DFT results

With r²SCAN, we obtain for hexagonal CaYCuAs2 in P63mc a cell volume per atom of 21.9 Å³/atom.